First-principles data

Crystal, Symmetry, Method, Computed band gap [eV], expt.
B2 thallium monochloride, -, r²SCAN+rVV10, 2.38, "band gap 3.25 eV (CsCl structure, 4.2 K, indirect, X6+ to R6-)"
CuMoS3, Pmc2_1, r²SCAN, 0.86, -